According to HSE06 hybrid DFT, the neutral O vacancy (V<sub>O</sub>) (site 2 of 8) in triclinic ordered Cd<sub>2</sub>Sn<sub>2.5</sub>Ge<sub>0.5</sub>O<sub>8</sub> (space group No. 2) (52-atom host supercell) has a calculated widest gap near the Fermi level of 2.301 eV and a calculated gap between filled and empty levels of 2.301 eV.
At the r2SCAN meta-GGA level, the (11-20) surface of CuAlSe2 (space group R3m) (9.9 Å film) shows a mean distance to the nearest neighbour of 2.352 Å, a distance between the film's outermost nuclei of 8.851 Å and a shortest distance between two atoms of 2.288 Å.
According to MS-B86bl, a 2D sheet of monoclinic Sb<sub>2</sub>STe<sub>2</sub> (space group No. 6) (2-layer slab) (remark: doubtful) has an ionization energy of 5.09 eV.
According to r2SCAN meta-GGA, the tetragonal TiNi<sub>4</sub>P<sub>2</sub>(001) surface (space group No. 136) (t<sub>film</sub> = 7.0 Å) has a work function of 4.75 eV.